Simulation summary

Task: estimate the r²SCAN result for Cs3Sc4S8 (space group R-3m).
Answer: S p contribution to the DOS at the Fermi level 94 %

Task: estimate the r²SCAN result for 2H-NbS2 (space group P6_3/mmc, no. 194).
Answer: S p contribution to the DOS at the Fermi level 18 %